Computed values

According to r2SCAN+rVV10, BaTeF in C2/m has a mass-specific isochoric heat capacity at 298 K of 0.253 J/g·K. According to r2SCAN meta-GGA, Mn2CoGa in Imm2, no. 44 has a % change in a per 1% change in cell volume of 0.26, a percent change in lattice parameter b per 1% change in volume of 0.36 and an axial strain εc (%) at a volume strain of 1% of 0.38. When Bi2Ge3Te6 (R-3m) is measured, the density is 7.15 g/cm³ (hexagonal, experimental density) and the formation enthalpy is -234 kJ/mol. According to r2SCAN+rVV10, Bi2Ge3Te6 in R-3m, no. 166 has an E_hull of 43 meV/atom, a cohesive energy of 3.07 eV per atom, a theoretical density of 7.01 g cm⁻³ and a formation energy with SOC of -0.091 eV per atom. According to r2SCAN meta-GGA, Y2Cu2O2SeS in P4mm, no. 99 has a lattice vibrational free energy at 50 K of 41 meV/atom, a lattice vibrational free energy at 100 K of 37 meV/atom, a lattice vibrational free energy at 200 K of 20 meV/atom, a lattice vibrational free energy at 298 K of -8 meV/atom, a lattice vibrational free energy at 600 K of -132 meV/atom and a lattice vibrational free energy at 1000 K of -355 meV/atom. At the HSE06 with spin–orbit coupling level, free holes in BaZn(CO3)2 in R-3, no. 148 (remark: The holes are so heavy that they may hop rather than move in bands, which the calculation assumes) shows a thermoelectric power at 300 K and a carrier density of 1e+18 cm⁻³ of 838 μV/K, a thermoelectric power at 300 K and a carrier density of 1e+19 cm⁻³ of 640 μV/K, a thermoelectric power at 300 K and a carrier density of 1e+20 cm⁻³ of 442 μV/K and a thermoelectric power at 300 K and a carrier density of 1e+21 cm⁻³ of 245 μV/K. At the r2SCAN meta-GGA level, MgVAsO6 in P-31c, no. 163 (remark: has imaginary modes; without LO-TO splitting) shows a highest phonon wavenumber at q = 0 (without LO–TO splitting) of 749 cm⁻¹. At the r2SCAN meta-GGA level, PdV2O6 in C2/c, no. 15 shows a formation energy from the elements of -2.04 eV per atom. According to r2SCAN+U, Bi2FePd3O8 in P-1, no. 2 has a lattice vibrational free energy at 50 K of 60 meV/atom, a lattice vibrational free energy at 100 K of 57 meV/atom, a lattice vibrational free energy at 200 K of 46 meV/atom, a lattice vibrational free energy at 298 K of 27 meV/atom, a lattice vibrational free energy at 600 K of -68 meV/atom and a lattice vibrational free energy at 1000 K of -251 meV/atom.